| Compound | System | Functional | Remark | Entropy of reaction at 298 K and 1 bar [J/(mol K)] | ΔZPE of reaction [kJ/mol] |
|---|---|---|---|---|---|
| gas-phase ligand exchange Cu(acac)2 + BH3 → CuH(acac) + BH2OC(CH3)(CHC(CH3)(O)) | acac: acetylacetonate | ωB97X-D3(BJ) | - | 32.5 | 11.2 |
| the gas-phase ligand exchange MoF6 + AlCl3 → MoClF5 + AlCl2F | - | ωB97X-D3(BJ) | - | 22.8 | -0.4 |
| metathesis reaction MoOF4 + AlCl3 → MoOClF3 + AlCl2F in the gas phase | - | ωB97X-D3(BJ) | - | 20.0 | -0.1 |
| oxidative addition RhH(CO)3(g) + H2O(g) → RhH2(OH)(CO)3(g) | - | ωB97X-D3(BJ) | a species has a lower, rearranged form | -147.0 | 5.9 |
| protolytic elimination of CH4 from Zn(CH3)2 + HCOOH to form Zn(HCOO)(CH3) in the gas phase | - | ωB97X-D3(BJ) | - | -21.8 | -1.4 |
| gas-phase silylation Nb((CH3)3CN)(N(CH3)2)3 + SiH4 → Nb((CH3)3CN)(N(CH3)2)2(SiH3) + HN(CH3)2 | - | ωB97X-D3(BJ) | - | 59.2 | 10.4 |
| the gas-phase protolysis AlH(CH3)2 + H2O2 → Al(CH3)2(OOH) + H2 | - | ωB97X-D3(BJ) | - | -48.8 | -12.3 |
| the gas-phase ligand exchange Sc(N(CH3)2)3 + AlH3 → ScH(N(CH3)2)2 + AlH2(N(CH3)2) | - | ωB97X-D3(BJ) | - | 17.1 | 4.1 |
| metathesis reaction Pt(CH3)2(CO)2 + BH3 → PtH(CH3)(CO)2 + BH2CH3 in the gas phase | - | ωB97X-D3(BJ) | - | 26.2 | 1.8 |
| metathesis reaction MoCl4 + Al(CH3)3 → Mo(CH3)Cl3 + Al(CH3)2Cl in the gas phase | - | ωB97X-D3(BJ) | - | 15.1 | 1.9 |
| metathesis reaction BCl3 + AlH(CH3)2 → BHCl2 + Al(CH3)2Cl in the gas phase | - | ωB97X-D3(BJ) | - | 10.4 | 7.1 |
| the gas-phase oxidative addition Ru(cymene) + H2 → RuH2(cymene) | cymene: p-cymene | ωB97X-D3(BJ) (ωB97X-V for some structures) | - | -132.3 | 19.5 |
| the gas-phase ligand exchange SiH2I2 + Al(CH3)3 → SiHI2CH3 + AlH(CH3)2 | - | ωB97X-D3(BJ) | - | 5.6 | 0.3 |
| bimolecular gas-phase insertion step SiF2 + AlF3 → Al(SiF3)F2 | - | ωB97X-D3(BJ) | - | -152.0 | 7.7 |
| metathesis reaction MoOF4 + Al(CH3)3 → MoO(CH3)F3 + Al(CH3)2F in the gas phase | - | ωB97X-D3(BJ) | - | 17.1 | 3.2 |
| metathesis reaction Al(C2H5)3 + SiH2Cl2 → Al(C2H5)2Cl + SiH2ClCH2CH3 in the gas phase | - | ωB97X-D3(BJ) | - | 9.0 | 4.2 |
| the gas-phase protolysis ScBr3 + N2H4 → Sc(NH2NH)Br2 + HBr | - | ωB97X-D3(BJ) | - | -6.0 | -13.7 |
| gas-phase insertion TiCpCl3 + SiH2 → Ti(SiH2Cl)CpCl2 | - | ωB97X-D3(BJ) | - | -169.1 | 16.4 |
| the gas-phase abstraction Co(tmeda)Cl2 + H → Co(CH3N(CH2)CH2CH2N(CH3)CH3)Cl2 + H2 | tmeda: tetramethylethylenediamine | ωB97X-D3(BJ) | spin-contaminated | 9.7 | -5.8 |
| gas-phase ligand exchange Al(CH3CH(CH3)O)(CH3)2 + Si2H6 → AlH(CH3)2 + CH3CH(CH3)OSiH2SiH3 | - | ωB97X-D3(BJ) | - | 2.8 | -1.5 |
| gas-phase protolysis Ir(C2H4)2Cp + HI → Ir(C2H4)2I + CpH | - | ωB97X-D3(BJ) | - | 40.2 | 7.8 |
| oxidative addition IrH(CO)3(g) + HCl(g) → IrH2Cl(CO)3(g) | - | ωB97X-D3(BJ) | - | -147.9 | 12.4 |
| bimolecular gas-phase addition step H2 + WO2Cl2 → WH(O)(OH)Cl2 | - | ωB97X-D3(BJ) | - | -102.5 | 21.6 |
| metathesis reaction GaF3 + Zn(C2H5)2 → Ga(C2H5)F2 + Zn(C2H5)F in the gas phase | - | ωB97X-D3(BJ) | - | 14.0 | 2.6 |